Calculations on Cs₂SrHgF₆ (Fm-3m) with r²SCAN yield an E(VB) − E(VB−1) of 0.00 eV. Calculations on Na₃YIn₂O₆ (C2/m) with r²SCAN yield an E(VB) − E(VB−1) of 0.00 eV. With r²SCAN, we obtain for Ca₃Cu₂Zn₂As₄ (P-3m1) an E(VB) − E(VB−1) of 0.00 eV. Calculations on Sr2C3 (Fdd2) with r²SCAN yield an E(VB) − E(VB−1) of 0.00 eV.